compound  symmetry  theory  remark  result
KMgBiH6  P3m1  DFT-r2SCAN  -  m$_e$* 0.77 mₑ
Ca2LaNbO6  Pmm2  SevenNet-0 (machine-learned potential)  -  volume 17.8 Å^3/atom
TlGaSeTe  Fmmm  PET-OMAD-S (machine-learned potential)  -  formation enthalpy -0.42 eV per atom
CoCu3  Pmmm  RPBE  doubtful: it includes the strain energy of another functional's geometry  formation enthalpy 0.18 eV per atom